Computed values

Pd4Pt5Sc5Sn4Zn [R3m] | r2SCAN meta-GGA | density 10.58 g/cm³ | energy above competing phases 52 meV/atom | cohesive energy 5.11 eV/atom | states at Fermi level 0.40 per eV per atom
O4PrTa [P2_1/c] | r2SCAN meta-GGA | elongation of the equilibrium shape 1.16 | flatness of the equilibrium shape 1.07 | share of the equilibrium shape on its main form of face 38 % | mean surface energy of the equilibrium shape 1.06 J/m² | formation energy of a 5 nm particle -3.341 eV per atom | sphericity of the equilibrium shape 0.90
wurtzite GeSi [P63mc] | the study of doping limits (r2SCAN+rVV10, against HSE06's band edges) | p-type doping limit above the valence-band top -1.65 eV | n-type doping limit below the conduction-band bottom -0.50 eV
CsK2Sc9Te12 [P-31m] | r2SCAN+rVV10 | surface energy of the lowest termination of the easiest face 0.37 J/m²
Mo2O9Zn3 [P2_1/m] | HSE06 hybrid DFT | calculated band gap 4.50 eV
BiInTe2 [Fd-3m] | r2SCAN+rVV10 | energy of formation -0.29 eV per atom
Pt3Rh6Sn [R-3m] | r2SCAN meta-GGA | bulk modulus 249 GPa
As2C2Hf3 [P-3m1] | r2SCAN meta-GGA | volume 15.7 Å³ per atom
C4NTi4W [P6_3/mmc] | r2SCAN meta-GGA | shear modulus 215 GPa | Young's modulus 520 GPa
Cu6PtO8 [C2/m] | r2SCAN meta-GGA | density 6.43 g/cm³ | energy above competing phases 50 meV/atom | cohesive energy 4.14 eV/atom
Cu57S8 [P4mm] | r2SCAN+rVV10 | net moment 0.00 μB per atom
K2MgBr4 [I4/mmm] | r2SCAN meta-GGA | electronic permittivity by r2SCAN 2.75